Computed values

1. CaC₂ (I4/mmm), at a pressure of 2 GPa: PBEsol lowest ω_opt(Γ) (< 0 if imaginary) 252.7 cm⁻¹, mean electronic dielectric constant ε∞ 4.299, long-wavelength index of refraction (isotropic average) 2.073, double refraction (ne − no) 0.292 [expt.: CaC2 (I4/mmm) at ambient pressure: refractive index 1.75, size of the birefringence 0.05 (at 589 nm)]
2. Ta₂PtSiGe (I4/m): PET-OMat-S (machine-learned potential) lowest ω_opt(Γ) (< 0 if imaginary) 29.87 cm⁻¹
3. SrMg3SiN4 (Cm): PET-OMat-S (machine-learned potential) lowest ω_opt(Γ) (< 0 if imaginary) 115.9 cm⁻¹
4. Ag₈Fe (I4/mmm): r²SCAN (remark: not the ground state; doubtful: the run may have ended in a false, metastable or unconverged electronic or spin state) lowest ω_opt(Γ) (< 0 if imaginary) -176.2 cm⁻¹
5. BaNi₄O₇ (P6₃/m): PBEsol lowest ω_opt(Γ) (< 0 if imaginary) 57.25 cm⁻¹
6. Co₂PtPd (Pmmm): PBEsol lowest ω_opt(Γ) (< 0 if imaginary) 96.01 cm⁻¹
7. V₂Mn₃Au (P6₃/mmc): r²SCAN lowest ω_opt(Γ) (< 0 if imaginary) 61.96 cm⁻¹
8. V2CrMo (P4/mmm): PET-OMat-S (machine-learned potential) lowest ω_opt(Γ) (< 0 if imaginary) 212.0 cm⁻¹
9. Cs₂CAs₂ (I4/mmm): PET-MAD-S 1.6 (machine-learned potential) lowest ω_opt(Γ) (< 0 if imaginary) -28.46 cm⁻¹
10. Lu₄SbSe₃ (I4/mmm): MACE-MPA-0 (machine-learned potential) lowest ω_opt(Γ) (< 0 if imaginary) 11.40 cm⁻¹
11. Sc₆In₂ON (P4/mmm): PBEsol lowest ω_opt(Γ) (< 0 if imaginary) 109.8 cm⁻¹
12. CsHfCl₃ (P6₃/mmc): LDA lowest ω_opt(Γ) (< 0 if imaginary) 44.57 cm⁻¹
13. LaO3 (Cmcm): MACE-MPA-0 (machine-learned potential) lowest ω_opt(Γ) (< 0 if imaginary) -131.6 cm⁻¹
14. Rh7Si (Fm-3m): GFN1-xTB (tight binding) lowest ω_opt(Γ) (< 0 if imaginary) 85.64 cm⁻¹
15. Pd₆Si (P4/mmm): r²SCAN lowest ω_opt(Γ) (< 0 if imaginary) 81.75 cm⁻¹
16. Pb₄Zn₂Se₅Te (P3̄m1): PET-OMat-S (machine-learned potential) lowest ω_opt(Γ) (< 0 if imaginary) -60.76 cm⁻¹
17. ZnGa₂O₄ (Cmcm): SevenNet-0 (machine-learned potential) lowest ω_opt(Γ) (< 0 if imaginary) -36.57 cm⁻¹
18. TiWN (P4/nmm): HSE03 lowest ω_opt(Γ) (< 0 if imaginary) 140.0 cm⁻¹
19. B1 InN, (001) biaxial strain, ε = -0.8%: PBEsol lowest ω_opt(Γ) (< 0 if imaginary) 244.1 cm⁻¹
20. La3AsS (P21/m): PET-MAD-S 1.6 (machine-learned potential) lowest ω_opt(Γ) (< 0 if imaginary) 67.48 cm⁻¹
21. AuAlF₅ (P4/n): rVV10 lowest ω_opt(Γ) (< 0 if imaginary) 21.87 cm⁻¹
22. C₂H₆Cd (P2₁/c): HSE06+D3(BJ) lowest ω_opt(Γ) (< 0 if imaginary) 21.31 cm⁻¹
23. Na₂CdPb (Cmcm): PET-MAD-S 1.6 (machine-learned potential) lowest ω_opt(Γ) (< 0 if imaginary) 37.91 cm⁻¹
24. In₂GaPBi₂ (I4̄m2): MACE-MPA-0 (machine-learned potential) lowest ω_opt(Γ) (< 0 if imaginary) 39.68 cm⁻¹